When P-site Ge in ordered Sr0.5Ca0.5P (P-62m, no. 189) (site 2e at 0 0 0.19) is calculated with r2SCAN+rVV10 with HSE06 band edges, the zero-phonon line for hole capture in charge state -1 is 0.57 eV, the relaxation energy for hole capture in charge state -1 is 0.21 eV, the mean phonon energy ħω for hole capture at q = -1 is 29 meV, the HR factor S, lower limit (h⁺ capture, charge state -1) is 7.4, the classical hole capture barrier from the configuration coordinate diagram (initial charge -1) is 0.15 eV and the emission peak energy for radiative hole capture in charge state -1 is 0.36 eV.